{"formula": "BaSrCuO2F2", "sg": "Cmcm", "xc": "DFT-PBEsol", "B0 [GPa]": 94}
{"formula": "LaPdIn2Si", "sg": "I4mm", "xc": "PET-OMat-S (machine-learned potential)", "B0 [GPa]": 79}
{"formula": "hafnium vanadium cobalt germanide Hf3VCo2Ge3", "sg": "Amm2, #38", "xc": "SevenNet-0 (machine-learned potential)", "B0 [GPa]": 164}
{"formula": "Co-Rh-Al compound Co4RhAl5", "sg": "P4/mmm, #123", "xc": "MACE-MPA-0 (machine-learned potential)", "B0 [GPa]": 192}
{"formula": "PdZn", "sg": "Pmmn", "xc": "DFT-HSE06", "B0 [GPa]": 122}
{"formula": "Hf-Ir compound Hf3Ir5", "sg": "Pbam, #55", "xc": "PET-OMAD-S (machine-learned potential)", "B0 [GPa]": 241}
{"formula": "Ba5YO6", "sg": "C2/m", "xc": "MACE-MPA-0 (machine-learned potential)", "B0 [GPa]": 58}
{"formula": "Sr2CrO3H", "sg": "Immm, #71", "xc": "DFT-r2SCAN", "remark": "not the ground state", "B0 [GPa]": 119}